DFT results

Compound  Symmetry  System  Functional  Remark  Result
Na2GaIO6  P21/c  -  r²SCAN  -  net moment 0.00 μB/atom
Lu2FeIr5B2  P4/mbm  -  r²SCAN  -  shear modulus 110 GPa; Young's modulus 285 GPa
Nb4Al4Si4C11  R-3m  -  r²SCAN  -  bulk modulus 230 GPa
TcZn3In8Sn4P16  P-4m2  -  r²SCAN  -  net moment 0.00 μB/atom
HfGa  Cmcm  -  r²SCAN  -  density 11.20 g/cm³; energy above competing phases -40 meV/atom; cohesive energy 5.24 eV/atom; states at Fermi level 0.45 per eV per atom
Zn8Ge6IrNbO24  P-1  -  r2SCAN, without spin-orbit coupling, over all directions  -  mean electron mass 0.39 m_e
Mn2GaC MAX phase  P63/mmc  -  r²SCAN  -  energy of formation -0.17 eV/atom
Pb2MoO4(SO4)  I-4  -  r2SCAN+rVV10  -  volume 14.0 Å³/atom
ZrRh3Au2  P-3m1  compare: mixture  PBEsol against the same mixture relaxed again  -  energy in PBEsol above the mixture of its competing phases 28 meV per atom
Li2Ni2InO5  C2/m  -  r²SCAN  -  net moment 0.30 μB/atom
Sr2CeRuO6  P21/c  -  HSE  -  computed band gap 1.93 eV
LiSnP  P63mc  -  r2SCAN+rVV10  -  exfoliation energy 38.3 meV/Å²
(1 0 -2)-oriented Gd4NiHf2O12 surface  P1  -  r²SCAN  -  adsorption energy of H on an anion -2.29 eV
LiNi8Ga3O16  C2  -  r²SCAN  the magnetic order is undecided  lead of parallel spins over the best other order 3 meV per magnetic atom
RuSbAs  P212121  (102) surface  r²SCAN  -  adsorption energy of whole H2 in r2SCAN -0.64 eV
Sr2Pd2Al  Fdd2  -  r²SCAN  -  energy of formation -0.69 eV/atom